Computed values

formula; case; theory; remark; result
amorphous indium gallium zinc oxide with an atomic ratio of In:Ga:Zn = 2:1:3; "O atom (bonded to 1 In, 1 Ga and 1 Zn; 1.76 Å from the defect) at interstitial H (charge -1; as a hydroxyl; nearest metals Zn at 2.4 Å, Ga at 2.4 Å, In at 2.6 Å, In at 2.8 Å and Zn at 3.0 Å)"; LAK on r2SCAN geometries; "such values missed their lab check; a learned potential made the glass; metals trap two of the electrons, and in HSE06 such forms are almost never as stable as charge +1"; electric quadrupole coupling constant C_Q of the O-17 nucleus 3.65 MHz
amorphous In-Ga-Zn oxide (In:Ga:Zn = 3:2:1); "O atom (bonded to 1 In and 2 Ga; 3.41 Å from the defect) at an O vacancy holding one H (charge +1; as H on metal; the missing O was bonded to 1 In, 1 Ga and 1 Zn; nearest metals Ga at 1.7 Å, In at 2.0 Å, Zn at 3.2 Å, Ga at 3.2 Å and In at 3.7 Å)"; HSE06 on r2SCAN geometries; "such values missed their lab check; a learned potential made the glass; includes a lasting rearrangement of the glass"; electric quadrupole coupling constant C_Q of the O-17 nucleus 4.25 MHz
In-Ga-O in the amorphous phase (In:Ga at. ratio 3:1); "O atom (neighbours In at 2.17 Å (which has 5 O), In at 2.27 Å (5 O), In at 2.28 Å (6 O), In at 2.39 Å (5 O); 2.44 Å from the defect) at interstitial H (charge -1; as H on metal; nearest metals In at 1.8 Å, In at 2.1 Å, In at 2.8 Å, In at 2.9 Å and In at 3.5 Å)"; LAK on r2SCAN geometries; "such values missed their lab check; a learned potential made the glass; usually not the lowest form at this charge"; "electric quadrupole coupling constant C_Q of the O-17 nucleus 2.32 MHz; asymmetry parameter η of the electric field gradient tensor 0.75"
melt-quenched amorphous InGaZnO4 (quench rate 3 K/ps); "O atom (bonded to 1 In, 1 Ga and 2 Zn; to 2 In, 1 Ga and 1 Zn without the defect; 2.57 Å from the defect) at interstitial H (charge -1; as H on metal; nearest metals Ga at 1.8 Å, In at 1.9 Å, Ga at 2.6 Å, In at 2.8 Å and Zn at 3.5 Å)"; LAK on r2SCAN geometries; "such values missed their lab check; a learned potential made the glass; usually not the lowest form at this charge; includes a lasting rearrangement of the glass; the sign means little, as η is near 1"; electric quadrupole coupling constant C_Q of the O-17 nucleus -2.90 MHz
Ga-Zn-O in the amorphous phase (Ga:Zn at. ratio 1:1); "O atom (bonded to 1 Ga and 2 Zn; 2.97 Å from the defect) at interstitial H (charge -1; as H on metal; nearest metals Zn at 1.6 Å, Zn at 1.7 Å, Ga at 3.2 Å, Ga at 3.2 Å and Ga at 3.5 Å)"; HSE06 on r2SCAN geometries; "such values missed their lab check; a learned potential made the glass; usually not the lowest form at this charge; includes a lasting rearrangement of the glass"; electric quadrupole coupling constant C_Q of the O-17 nucleus 5.59 MHz
amorphous indium gallium zinc oxide with an atomic ratio of In:Ga:Zn = 1:1:2; O atom (bonded to 1 Ga and 3 Zn at 1.85 to 2.15 Å), defect-free quenched configuration #8; LAK on r2SCAN geometries; "such values missed their lab check; a learned potential made the glass"; electric quadrupole coupling constant C_Q of the O-17 nucleus 2.55 MHz
amorphous indium gallium zinc oxide with an atomic ratio of In:Ga:Zn = 1:4:1; O atom (bonded to 2 In and 1 Ga at 1.81 to 2.22 Å), defect-free quenched configuration #3; r2SCAN with semicore states; "such values missed their lab check; a learned potential made the glass"; electric quadrupole coupling constant C_Q of the O-17 nucleus 4.38 MHz
In-Ga-O in the amorphous phase (In:Ga at. ratio 1:1); "O atom (neighbours Ga at 1.83 Å (which has 4 O), Ga at 1.86 Å (5 O), Ga at 2.05 Å (5 O); H at 2.28 Å; 2.28 Å from the defect) at interstitial H (charge -1; as H on metal; nearest metals Ga at 1.5 Å, Ga at 1.7 Å, Ga at 2.9 Å, In at 3.0 Å and In at 3.3 Å)"; DFT (r2SCAN); "such values missed their lab check; a learned potential made the glass; usually not the lowest form at this charge"; "electric quadrupole coupling constant C_Q of the O-17 nucleus 5.87 MHz; asymmetry parameter η of the electric field gradient tensor 0.49"
amorphous indium gallium zinc oxide with an atomic ratio of In:Ga:Zn = 2:1:2; "O atom (neighbours Ga at 1.86 Å (which has 4 O), Zn at 2.00 Å (4 O), In at 2.19 Å (5 O), In at 2.57 Å (4 O); 2.23 Å from the defect) at an O vacancy (charge 0; the missing O was bonded to 2 In and 1 Ga; nearest metals In at 1.5 Å, In at 2.0 Å, Ga at 2.1 Å, Ga at 3.2 Å and Zn at 3.4 Å)"; LAK on r2SCAN geometries; "such values missed their lab check; a learned potential made the glass; the sign means little, as η is near 1"; "electric quadrupole coupling constant C_Q of the O-17 nucleus 3.22 MHz; asymmetry parameter η of the electric field gradient tensor 0.91"
Ga-Zn-O in the amorphous phase (Ga:Zn at. ratio 1:5); "O atom (bonded to 1 Ga and 3 Zn; 3.56 Å from the defect) at interstitial H (charge +1; as a hydroxyl; nearest metals Zn at 2.3 Å, Zn at 2.3 Å, Zn at 2.4 Å, Zn at 2.6 Å and Zn at 2.9 Å)"; DFT (r2SCAN); "such values missed their lab check; a learned potential made the glass"; "electric quadrupole coupling constant C_Q of the O-17 nucleus -1.61 MHz; asymmetry parameter η of the electric field gradient tensor 0.52"
In-Zn-O in the amorphous phase (In:Zn at. ratio 2:1); "O atom (bonded to 3 In and 1 Zn; 3.95 Å from the defect) at an O vacancy holding one H (charge +1; as H on metal; the missing O was bonded to 3 In and 1 Zn; nearest metals Zn at 2.0 Å, In at 2.1 Å, In at 2.2 Å, In at 2.8 Å and In at 3.5 Å)"; LAK on r2SCAN geometries; "such values missed their lab check; a learned potential made the glass"; electric quadrupole coupling constant C_Q of the O-17 nucleus 2.91 MHz
amorphous In-Ga-Zn oxide (In:Ga:Zn = 5:1:3); "O atom (bonded to 2 In and 1 Zn; to 2 In and 2 Zn without the defect; 2.89 Å from the defect) at an O vacancy holding two H (charge 0; as two H on metals; the missing O was bonded to 2 In and 2 Zn; nearest metals In at 2.1 Å, Zn at 2.3 Å, In at 2.4 Å, Zn at 2.6 Å and Zn at 3.7 Å)"; DFT (r2SCAN); "such values missed their lab check; a learned potential made the glass"; "electric quadrupole coupling constant C_Q of the O-17 nucleus 4.73 MHz; asymmetry parameter η of the electric field gradient tensor 0.08"
amorphous indium gallium zinc oxide with an atomic ratio of In:Ga:Zn = 2:3:1; O atom (bonded to 3 In and 1 Ga at 1.95 to 2.32 Å), defect-free quenched configuration #4; LAK on r2SCAN geometries; "such values missed their lab check; a learned potential made the glass; the sign means little, as η is near 1"; electric quadrupole coupling constant C_Q of the O-17 nucleus 3.28 MHz
In-Zn-O in the amorphous phase (In:Zn at. ratio 1:5); "O atom (bonded to 1 In and 3 Zn; 3.07 Å from the defect) at an O vacancy holding one H (charge +1; as H on metal; the missing O was bonded to 1 In and 3 Zn; nearest metals Zn at 2.0 Å, Zn at 2.2 Å, In at 2.6 Å, Zn at 2.7 Å and Zn at 3.2 Å)"; LAK on r2SCAN geometries; "such values missed their lab check; a learned potential made the glass"; electric quadrupole coupling constant C_Q of the O-17 nucleus 2.18 MHz
In-Ga-O in the amorphous phase (In:Ga at. ratio 1:5); "O atom (neighbours Ga at 1.85 Å (which has 4 O), Ga at 1.90 Å (5 O), In at 2.10 Å (6 O); 2.37 Å from the defect) at an O vacancy (charge +2; the missing O was bonded to 1 In and 2 Ga; nearest metals In at 2.3 Å, Ga at 2.5 Å, Ga at 2.9 Å, Ga at 3.1 Å and Ga at 3.3 Å)"; LAK on r2SCAN geometries; "such values missed their lab check; a learned potential made the glass; includes a lasting rearrangement of the glass"; "electric quadrupole coupling constant C_Q of the O-17 nucleus 4.98 MHz; asymmetry parameter η of the electric field gradient tensor 0.80"
In-Zn-O in the amorphous phase (In:Zn at. ratio 1:3); "O atom (neighbours Zn at 1.94 Å (which has 4 O), Zn at 2.00 Å (3 O), Zn at 2.00 Å (4 O), Zn at 2.13 Å (4 O); 2.59 Å from the defect) at an O vacancy (charge 0; the missing O was bonded to 4 Zn; nearest metals Zn at 1.6 Å, Zn at 1.8 Å, Zn at 1.9 Å, Zn at 2.1 Å and Zn at 3.5 Å)"; DFT (r2SCAN); "such values missed their lab check; a learned potential made the glass"; "electric quadrupole coupling constant C_Q of the O-17 nucleus -2.05 MHz; asymmetry parameter η of the electric field gradient tensor 0.29"
amorphous In-Ga-Zn oxide (In:Ga:Zn = 2:1:1); "O atom (bonded to 2 In and 1 Ga; 3.38 Å from the defect) at an O vacancy with one H 2.6 Å away (charge -1; as H on metal; the missing O was bonded to 3 In; the metals nearest to the vacant site are In at 1.7 Å, In at 1.8 Å, In at 2.3 Å, In at 3.1 Å and Ga at 3.4 Å)"; LAK on r2SCAN geometries; "such values missed their lab check; a learned potential made the glass; it may ionize in a larger cell; metals trap two of the electrons, and in HSE06 such forms are almost never as stable as charge +1"; electric quadrupole coupling constant C_Q of the O-17 nucleus 4.54 MHz
Ga-Zn-O in the amorphous phase (Ga:Zn at. ratio 2:1); O atom (bonded to 1 Ga and 2 Zn at 1.81 to 1.94 Å), defect-free quenched configuration #4; LAK on r2SCAN geometries; "such values missed their lab check; a learned potential made the glass"; electric quadrupole coupling constant C_Q of the O-17 nucleus 4.90 MHz
In-Ga-O in the amorphous phase (In:Ga at. ratio 1:2); O atom (bonded to 1 In and 2 Ga at 1.80 to 2.39 Å), defect-free quenched configuration #6; LAK on r2SCAN geometries; "such values missed their lab check; a learned potential made the glass"; electric quadrupole coupling constant C_Q of the O-17 nucleus 4.65 MHz
amorphous Ga2O3; "O atom (bonded to 3 Ga; 2.83 Å from the defect) at an O vacancy holding one H (charge +1; as H on metal; the missing O was bonded to 3 Ga; nearest metals Ga at 1.9 Å, Ga at 1.9 Å, Ga at 2.2 Å, Ga at 3.2 Å and Ga at 3.4 Å)"; DFT (r2SCAN); "such values missed their lab check; a learned potential made the glass"; "electric quadrupole coupling constant C_Q of the O-17 nucleus 5.44 MHz; asymmetry parameter η of the electric field gradient tensor 0.46"
In-Zn-O in the amorphous phase (In:Zn at. ratio 5:1); "O atom (bonded to 3 In and 1 Zn; 3.72 Å from the defect) at an O vacancy with one H 2.8 Å away (charge -1; as H on metal; the missing O was bonded to 3 In; the metals nearest to the vacant site are In at 1.5 Å, In at 1.9 Å, In at 2.3 Å, In at 2.8 Å and In at 3.4 Å)"; HSE06 on r2SCAN geometries; "such values missed their lab check; a learned potential made the glass; metals trap two of the electrons, and in HSE06 such forms are almost never as stable as charge +1"; electric quadrupole coupling constant C_Q of the O-17 nucleus -2.33 MHz
amorphous indium gallium zinc oxide with an atomic ratio of In:Ga:Zn = 5:1:6; O atom (bonded to 1 In and 3 Zn at 1.91 to 2.06 Å), defect-free quenched configuration #5; LAK on r2SCAN geometries; "such values missed their lab check; a learned potential made the glass"; electric quadrupole coupling constant C_Q of the O-17 nucleus -2.02 MHz
amorphous In-Zn oxide (In:Zn = 1:2); "O atom (bonded to 1 In and 3 Zn; 3.40 Å from the defect) at an O vacancy holding two H (charge 0; as two H on metals; the missing O was bonded to 2 In and 1 Zn; nearest metals Zn at 1.8 Å, In at 1.9 Å, In at 2.4 Å, In at 3.1 Å and Zn at 3.6 Å)"; DFT (r2SCAN); "such values missed their lab check; a learned potential made the glass"; "electric quadrupole coupling constant C_Q of the O-17 nucleus -3.59 MHz; asymmetry parameter η of the electric field gradient tensor 0.60"
amorphous In2O3; O atom (bonded to 4 In at 2.18 to 2.38 Å), defect-free, quenched sample 5; LAK on r2SCAN geometries; "such values missed their lab check; a learned potential made the glass"; electric quadrupole coupling constant C_Q of the O-17 nucleus 3.80 MHz
Ga-Zn-O in the amorphous phase (Ga:Zn at. ratio 5:1); "O atom (bonded to 2 Ga and 1 Zn; 2.49 Å from the defect) at an O vacancy (charge +2; the missing O was bonded to 3 Ga and 1 Zn; nearest metals Zn at 2.3 Å, Ga at 2.4 Å, Ga at 2.5 Å, Ga at 2.6 Å and Ga at 3.2 Å)"; LAK on r2SCAN geometries; "such values missed their lab check; a learned potential made the glass; includes a lasting rearrangement of the glass"; electric quadrupole coupling constant C_Q of the O-17 nucleus 4.71 MHz
amorphous indium gallium zinc oxide with an atomic ratio of In:Ga:Zn = 3:1:2; "O atom (bonded to 3 In and 1 Zn; 3.84 Å from the defect) at an O vacancy with one H 3.6 Å away (charge -1; as H on metal; the missing O was bonded to 3 In and 1 Ga; the metals nearest to the vacant site are Zn at 1.5 Å, Ga at 1.6 Å, In at 2.5 Å, Zn at 2.8 Å and Zn at 3.5 Å)"; LAK on r2SCAN geometries; "such values missed their lab check; a learned potential made the glass; it may ionize in a larger cell; metals trap two of the electrons, and in HSE06 such forms are almost never as stable as charge +1"; electric quadrupole coupling constant C_Q of the O-17 nucleus 2.10 MHz
amorphous indium gallium zinc oxide with an atomic ratio of In:Ga:Zn = 1:2:1; "O atom (bonded to 1 In and 2 Ga; 2.71 Å from the defect) at an O vacancy (charge +2; the missing O was bonded to 1 In and 2 Ga; nearest metals Ga at 2.0 Å, In at 2.4 Å, Ga at 3.0 Å, Ga at 3.1 Å and Ga at 3.2 Å)"; DFT (r2SCAN); "such values missed their lab check; a learned potential made the glass"; "electric quadrupole coupling constant C_Q of the O-17 nucleus 5.10 MHz; asymmetry parameter η of the electric field gradient tensor 0.58"
In-Ga-O in the amorphous phase (In:Ga at. ratio 2:1); "O atom (bonded to 4 In; 2.10 Å from the defect) at an O vacancy (charge +2; the missing O was bonded to 4 In; nearest metals In at 2.2 Å, In at 2.3 Å, In at 2.3 Å, In at 2.5 Å and In at 3.6 Å)"; HSE06 on r2SCAN geometries; "such values missed their lab check; a learned potential made the glass"; electric quadrupole coupling constant C_Q of the O-17 nucleus -1.78 MHz
amorphous indium gallium zinc oxide with an atomic ratio of In:Ga:Zn = 3:1:1; "O atom (bonded to 3 In and 1 Zn; 3.87 Å from the defect) at an O vacancy (charge 0; the missing O was bonded to 2 In and 2 Zn; nearest metals In at 1.6 Å, In at 1.8 Å, Zn at 2.3 Å, Zn at 2.5 Å and Zn at 3.2 Å)"; DFT (r2SCAN); "such values missed their lab check; a learned potential made the glass; includes a lasting rearrangement of the glass"; "electric quadrupole coupling constant C_Q of the O-17 nucleus 1.78 MHz; asymmetry parameter η of the electric field gradient tensor 0.06"
amorphous In-Ga-Zn oxide (In:Ga:Zn = 1:3:6); "O atom (bonded to 4 Zn; 3.33 Å from the defect) at an O vacancy (charge +2; the missing O was bonded to 1 In, 1 Ga and 2 Zn; nearest metals Ga at 2.2 Å, Zn at 2.2 Å, Zn at 2.3 Å, In at 2.5 Å and Zn at 2.9 Å)"; DFT (r2SCAN); "such values missed their lab check; a learned potential made the glass"; "electric quadrupole coupling constant C_Q of the O-17 nucleus -2.88 MHz; asymmetry parameter η of the electric field gradient tensor 0.52"